Calculations on HgGa4As4Se (space group R3m) with HSE06+SOC yield a 600 K intrinsic carrier concentration of 9e+14 cm⁻³ and a 900 K intrinsic carrier concentration of 3.7e+16 cm⁻³. Calculations on Ti2Sn (space group P6_3/mmc) with HSE06+SOC yield a 300 K intrinsic carrier concentration of 9.7e+19 cm⁻³, a 600 K intrinsic carrier concentration of 3e+20 cm⁻³ and a 900 K intrinsic carrier concentration of 6.2e+20 cm⁻³. With HSE06+SOC, we obtain for tetragonal silver(II) oxide a 600 K intrinsic carrier concentration of 6.3e+16 cm⁻³ and a 900 K intrinsic carrier concentration of 2.1e+18 cm⁻³. With r2SCAN+SOC, we obtain for SnGe7Te8 (space group R3m) (remark: The undoped crystal's own electrons and holes change the coefficient by 10 μV/K or more up to 10¹⁸ per cm³ at 600 K and up to 10¹⁹ at 900 K, and the second set's often at heavier doping and lower temperature too. Those values hang on the gap, and on giving electrons and holes the same relaxation time. r2SCAN usually makes a gap too narrow. HSE06 gives these bands a gap of 0.53 eV) a 300 K intrinsic carrier concentration of 4.7e+15 cm⁻³, a 600 K intrinsic carrier concentration of 8.4e+17 cm⁻³ and a 900 K intrinsic carrier concentration of 7.3e+18 cm⁻³. Calculations on BaGaSnH (space group P3m1) with r2SCAN+SOC (remark: The undoped crystal's own electrons and holes change the coefficient by 10 μV/K or more up to 10¹⁸ per cm³ at 600 K and up to 10¹⁹ at 900 K, and the second set's often at heavier doping and lower temperature too. Those values hang on the gap, and on giving electrons and holes the same relaxation time. r2SCAN usually makes a gap too narrow. HSE06 gives these bands a gap of 0.69 eV) yield a 300 K intrinsic carrier concentration of 2.3e+14 cm⁻³, a 600 K intrinsic carrier concentration of 7.7e+16 cm⁻³ and a 900 K intrinsic carrier concentration of 1.1e+18 cm⁻³. Calculations on Ag2InF5 (space group Cmcm) with r2SCAN+SOC (remark: The undoped crystal's own electrons and holes change the coefficient by 10 μV/K or more up to 10¹⁸ per cm³ at 900 K, and the second set's often at heavier doping and lower temperature too. Those values hang on the gap, and on giving electrons and holes the same relaxation time. r2SCAN usually makes a gap too narrow. HSE06 gives these bands a gap of 2.94 eV; The holes are so heavy that they may hop rather than move in bands, which the calculation assumes) yield a 900 K intrinsic carrier concentration of 2.2e+16 cm⁻³. With r2SCAN+SOC, we obtain for Ca6Ge2O (space group Fm-3m) (remark: The undoped crystal's own electrons and holes change the coefficient by 10 μV/K or more up to 10¹⁹ per cm³ at 600 K and up to 10²⁰ at 900 K, and the second set's often at heavier doping and lower temperature too. Those values, of which some even have their sign reversed, hang on the gap, and on giving electrons and holes the same relaxation time. r2SCAN usually makes a gap too narrow. HSE06 gives these bands a gap of 0.79 eV) a 300 K intrinsic carrier concentration of 1.4e+15 cm⁻³, a 600 K intrinsic carrier concentration of 8.4e+17 cm⁻³ and a 900 K intrinsic carrier concentration of 9.2e+18 cm⁻³. Calculations on Rb3Au7 (space group Cmmm) with r2SCAN+SOC (remark: The undoped crystal's own electrons and holes change the coefficient by 10 μV/K or more up to 10²¹ per cm³ at 300 K, up to 10²¹ at 600 K and up to 10²¹ at 900 K, and the second set's often at heavier doping and lower temperature too. Those values, of which some even have their sign reversed, hang on the overlap, and on giving electrons and holes the same relaxation time. r2SCAN can close a real gap. HSE06 gives these bands no gap) yield a 300 K intrinsic carrier concentration of 8.2e+20 cm⁻³, a 600 K intrinsic carrier concentration of 8.5e+20 cm⁻³ and a 900 K intrinsic carrier concentration of 9.1e+20 cm⁻³. Calculations on Au3NbTe4 (space group P-43m) with r2SCAN+SOC (remark: The undoped crystal's own electrons and holes change the coefficient by 10 μV/K or more up to 10¹⁸ per cm³ at 900 K, and the second set's often at heavier doping and lower temperature too. Those values hang on the gap, and on giving electrons and holes the same relaxation time. r2SCAN usually makes a gap too narrow. HSE06 gives these bands a gap of 1.46 eV) yield a 600 K intrinsic carrier concentration of 4.1e+15 cm⁻³ and a 900 K intrinsic carrier concentration of 3.2e+17 cm⁻³. Calculations on AgGa3As2Se2 (space group P-4m2) with HSE06+SOC yield a 600 K intrinsic carrier concentration of 2e+15 cm⁻³ and a 900 K intrinsic carrier concentration of 8.1e+16 cm⁻³. With HSE06+SOC, we obtain for SrGa2Te4 (space group I422) a 600 K intrinsic carrier concentration of 1.8e+16 cm⁻³ and a 900 K intrinsic carrier concentration of 3.7e+17 cm⁻³. Calculations on BeZnSn2As4 (space group I-42m) with HSE06+SOC yield a 600 K intrinsic carrier concentration of 9.2e+15 cm⁻³ and a 900 K intrinsic carrier concentration of 2.4e+17 cm⁻³. With HSE06+SOC, we obtain for BaCaTe2 (space group R-3m) a 900 K intrinsic carrier concentration of 5e+14 cm⁻³. Calculations on LiBaAs (space group P-6m2) with HSE06+SOC yield a 600 K intrinsic carrier concentration of 1.9e+14 cm⁻³ and a 900 K intrinsic carrier concentration of 2.9e+16 cm⁻³. Calculations on calcium titanium sulfide (CaTiS3) (space group Pnma) with r2SCAN+SOC (remark: The undoped crystal's own electrons and holes change the coefficient by 10 μV/K or more up to 10¹⁸ per cm³ at 600 K and up to 10¹⁹ at 900 K, and the second set's often at heavier doping and lower temperature too. Those values, of which some even have their sign reversed, hang on the gap, and on giving electrons and holes the same relaxation time. r2SCAN usually makes a gap too narrow. HSE06 gives these bands a gap of 1.00 eV) yield a 300 K intrinsic carrier concentration of 6.1e+14 cm⁻³, a 600 K intrinsic carrier concentration of 4.1e+17 cm⁻³ and a 900 K intrinsic carrier concentration of 5.6e+18 cm⁻³. Calculations on Cs2In3 (space group I4/mmm) with HSE06+SOC yield a 300 K intrinsic carrier concentration of 6.3e+17 cm⁻³, a 600 K intrinsic carrier concentration of 8.1e+18 cm⁻³ and a 900 K intrinsic carrier concentration of 2.6e+19 cm⁻³.